Simulation summary

When C₄H₄N₈O₂ in #14 (pressure: 4.5 GPa) is calculated with N12-SX, the computed band-gap energy is 3.15 eV.

When PbBe₃S₃Se in #25 is calculated with DFT (r2SCAN), the computed band-gap energy is 0.76 eV.